At the r2SCAN level, TlSnS$_{2}$ (R$\bar{3}$m, rhombohedral) shows a ΔE$_{f}$ of -0.4 eV per atom.
According to HSE06, cubic perovskite RbMnF$_{3}$ has a ΔE$_{f}$ of -2.9 eV per atom.
At the PBE level, TiRuSi (Ima2, orthorhombic) shows a ΔE$_{f}$ of -0.9 eV per atom.
At the HSE06 level, SrLa$_{2}$ON$_{2}$ (Immm, orthorhombic) shows a ΔE$_{f}$ of -1.8 eV per atom.
According to r2SCAN, Sn$_{2}$SbP (P4/nmm, tetragonal) (NM calculation) has a ΔE$_{f}$ of 0.1 eV per atom.
At the r2SCAN level, CsLi2BS3 (Pmmn) shows a ΔE$_{f}$ of -1.2 eV per atom.
At the PBE level, Cd$_{2}$P$_{3}$Cl (C2/c, monoclinic) shows a ΔE$_{f}$ of -0.4 eV per atom.
At the r2SCAN level, WReCo$_{3}$Ni$_{3}$ (P$\bar{6}$m2, hexagonal) shows a ΔE$_{f}$ of 0.1 eV per atom.
According to r²SCAN+U+rVV10, Tl2NiCoCl6 (P2/m) has a ΔE$_{f}$ of -1.1 eV per atom.
At the PBE level, Co9P (P4/m) shows a ΔE$_{f}$ of 0.0 eV per atom.
According to r2SCAN, FeIrO4 (Cmmm) has a ΔE$_{f}$ of -1.2 eV per atom.
At the r2SCAN level, NbMoNi6 (Pmm2) shows a ΔE$_{f}$ of -0.2 eV per atom.
At the r2SCAN level, LiEu$_{2}$SbO$_{6}$ (R3, rhombohedral) shows a ΔE$_{f}$ of -2.5 eV per atom.
At the PBE level, NiZr(BO$_{3}$)$_{2}$ (R$\bar{3}$, rhombohedral) shows a ΔE$_{f}$ of -2.3 eV per atom.
According to r²SCAN+rVV10, CsCuBr$_{2}$ (C2/c, monoclinic) has a ΔE$_{f}$ of -1.2 eV per atom.
According to PBE, NiNb$_{3}$Se$_{6}$ (P6$_{3}$22, hexagonal) has a ΔE$_{f}$ of -0.8 eV per atom.
According to HSEsol, Cs$_{2}$Zn$_{3}$SnP$_{4}$ (Cm, monoclinic) has a ΔE$_{f}$ of -0.4 eV per atom.
According to r²SCAN+rVV10, Cs$_{2}$PdBr$_{4}$F$_{2}$ (I4/mmm, tetragonal) has a ΔE$_{f}$ of -1.5 eV per atom.
According to r²SCAN+D4, Zr$_{2}$Te$_{3}$I$_{4}$ (Cm, monoclinic) has a ΔE$_{f}$ of -0.9 eV per atom.
At the r2SCAN level, SrMn4Bi5 (P-6m2) shows a ΔE$_{f}$ of -0.2 eV per atom.
At the PBE level, LaAuO (P4/nmm, tetragonal) shows a ΔE$_{f}$ of -2.2 eV per atom.
According to r2SCAN, wurtzite InP has a ΔE$_{f}$ of -0.4 eV per atom. When InP (F-43m) is measured, the formation enthalpy is -88.7 kJ/mol, or -0.46 eV/atom (298 K).
At the r²SCAN+U level, LiMnScF$_{7}$ (Cc, monoclinic) shows a ΔE$_{f}$ of -3.4 eV per atom.
According to r2SCAN, fcc LaH$_{3}$ has a ΔE$_{f}$ of -0.7 eV per atom.